DFT results

According to DFT (r2SCAN), ZnSnAsP (R3m) has a computed smallest same-k valence-to-conduction gap with SOC of 0.21 eV.
According to DFT (r2SCAN), PtS (P42/mmc) has a highest phonon frequency ω_max of 474 cm-1, an average phonon frequency of 248 cm-1, an equivalent Debye temperature for the first phonon frequency moment of 476 K, a maximum phonon gap of 132 cm-1, a ZPVE of 46.1 meV atom⁻¹ and a constant-volume specific heat capacity at 298 K of 0.190 J/(g K).
At the r2SCAN+rVV10 level, GaScSr2Se5 (Cmc21, #36) (temperature: 300 K) shows a median group velocity of heat-carrying phonons along the direction of highest thermal conductivity of 1.4 km s⁻¹ and a median relaxation time of heat-carrying phonons along the highest-κ direction of 6.9 ps.
At the PBEsol + SOC level, half-Heusler PtMgSb (F-43m, #216) shows a superconducting Tc for a Coulomb pseudopotential of 0.10 of 0.27 K and a superconducting Tc for a Coulomb pseudopotential of 0.16 of 0.00 K.
According to HSE06 + SOC, electrons in CdSb2O6 (P-31m) has a Seebeck coefficient at 900 K and a carrier concentration of 1e+18 cm⁻³ of -471 μV/K, a Seebeck coefficient at 900 K and a carrier concentration of 1e+19 cm⁻³ of -276 μV/K and a Seebeck coefficient at 900 K and a carrier concentration of 1e+20 cm⁻³ of -109 μV/K.
At the DFT (r2SCAN) level, SrBiO5As (P-1, #2) (temperature: 300 K) shows a phonon thermal conductivity of 2.9 W m-1 K-1, a κL (isotopically pure) of 2.9 W m-1 K-1, a lattice thermal conductivity κL for 100 nm grains of 2.2 W m-1 K-1, a lattice component of thermal diffusivity of 1.4 mm²/s, a CV per unit volume of 2.05 MJ/(m³ K) and an anharmonic phonon line width in % of frequency (heat-capacity-weighted average) of 2.9.
According to DFT (r2SCAN), RuNaK2F6 (P21/c, #14) has a constant-volume specific heat capacity at 298 K of 0.690 J/(g K).
At the HSE06 + SOC level, electrons as charge carriers in SnRhTe (P21/c, #14) shows a Seebeck coefficient at 300 K and a carrier concentration of 1e+18 cm⁻³ of -497 μV/K, a Seebeck coefficient at 300 K and a carrier concentration of 1e+19 cm⁻³ of -313 μV/K, a Seebeck coefficient at 300 K and a carrier concentration of 1e+20 cm⁻³ of -167 μV/K and a Seebeck coefficient at 300 K and a carrier concentration of 1e+21 cm⁻³ of -57 μV/K.
According to hybrid DFT (HSE06), LiH2PO2 (C2/m) has an electronic part of the relative permittivity (εel) of 2.16, an optical index n of 1.47, a birefringence magnitude of 0.065, a normal-incidence reflectivity from ε∞ of 0.036 and a high-frequency polarizability α∞ of 4.86 Å³ per formula unit.
According to r2SCAN + SOC, p-type conduction in Pt3Si (C2/m, #12) (remark: The undoped crystal's own electrons and holes change the coefficient by 10 μV/K or more up to 10²¹ per cm³ at 300 K, up to 10²¹ at 600 K and up to 10²¹ at 900 K, and the second set's often at heavier doping and lower temperature too. Those values hang on the overlap, and on giving electrons and holes the same relaxation time) has a maximum S²σ/τ at 300 K of 8.1 ×10¹⁰ W/(m K² s), a maximum S²σ/τ at 600 K of 18 ×10¹⁰ W/(m K² s) and a maximum S²σ/τ at 900 K of 16 ×10¹⁰ W/(m K² s).
At the DFT (r2SCAN) level, SnIn3O6 (R-3, #148) (temperature: 600 K) shows a median phonon MFP for thermal transport of 23 nm, a v_median of heat-carrying phonons of 2.7 km s⁻¹ and a κ-weighted median phonon relaxation time of 6.1 ps.
According to r2SCAN and r2SCAN+rVV10, GeI2 (R-3m) has a maximum polar-mode LO frequency ωLO of 188 cm-1.